Simulation summary

monoclinic C8H7NS2 in P2_1; r2SCAN+D4; hole effective mass (harmonic mean over directions) 3.949 mₑ